| crystal | space group | theory | compression modulus [GPa] |
|---|---|---|---|
| Ta4C3 | C2/m | DFT (r2SCAN) | 292 |
| ZnMnCr4S8 | F-43m | DFT (r2SCAN) | 91 |
| BaSr2Ca | Fm-3m | DFT (r2SCAN) | 12 |
| orthorhombic Mn₂Si | Immm | DFT (r2SCAN) | 89 |
| rhombohedral Sc₄PdAu₂Zn | R3̄m | DFT (r2SCAN) | 108 |
| C2H3KN4O4 | P21/c | r²SCAN+rVV10 | 24 |
| BaPt2Ga2 | P21/c | DFT (r2SCAN) | 79 |
| tetragonal ScFeCoB₂ | I4̄m2 | DFT (r2SCAN) | 211 |
| tetragonal Rh₄ZnSi₂ | P4/mmm | DFT (r2SCAN) | 229 |
| tetragonal FeIrPt₆ | I4/mmm | DFT (r2SCAN) | 269 |
| Sr3ScRu2O9 | P-3m1 | DFT (r2SCAN) | 175 |
| LaMg2Ga6 | Immm | DFT (r2SCAN) | 64 |
| Zr4CuSi | P4/mcc | DFT (r2SCAN) | 117 |
| monoclinic Na(N₂H₄)₂(BH₄) | Cc | DFT (r2SCAN) | 13 |
| BaCoS2 | P-1 | DFT (r2SCAN) | 54 |
| cubic Mg₄Rh₇P₆ | Im3̄m | DFT (r2SCAN) | 167 |
| C10H6CaN4O4 | I41/amd | r²SCAN+rVV10 | 31 |
| cubic CaLaAuIn | F4̄3m | DFT (r2SCAN) | 54 |
| tetragonal SrMg₂RhGa | P4/mmm | DFT (r2SCAN) | 57 |
| ScHf3N4 | Pm-3m | DFT (r2SCAN) | 268 |
| MgScInTe3 | Cmcm | r²SCAN+rVV10 | 29 |
| hexagonal EuAu₃(CN)₆·3H₂O | P6₃/mcm | r²SCAN+rVV10 | 41 |
| V2Ni8Rh | C2/m | DFT (r2SCAN) | 230 |
| monoclinic GdCrOSe₂ | C2/m | DFT (r2SCAN) | 100 |